Computed values

- V₂FePt₈ (space group C2/m, monoclinic): r²SCAN heat of formation -0.42 eV/atom